Calculations on OsK2O2F4 [C2/m] with r2SCAN yield a ΔHf of -2.21 eV atom⁻¹.
Calculations on Pt3Ni4 [R-3m] with r2SCAN yield a ΔHf of 0.03 eV atom⁻¹.
Calculations on CdMg2HgS3Se [Amm2] with r2SCAN yield a ΔHf of -1.04 eV atom⁻¹.
With MS2, we obtain for Fe6AlIn3Si6 [P1] (remark: doubtful: it includes the strain energy of another functional's geometry) a ΔHf of -0.08 eV atom⁻¹.
With vdW-DF2, we obtain for ordered SiSe0.25S0.75 [C2] a ΔHf of -0.40 eV atom⁻¹.
With SevenNet-l3i5 (machine-learned potential), we obtain for ordered Ta1.5Nb0.5Mn [P4/mmm] a ΔHf of -0.10 eV atom⁻¹.
With HSE06, we obtain for Rh2CoSb [I4/mmm] (remark: doubtful: it includes the strain energy of another functional's geometry) a ΔHf of -0.60 eV atom⁻¹.
Calculations on Li4Sr4Bi3Sb [I4mm] with r2SCAN yield a ΔHf of -1.03 eV atom⁻¹.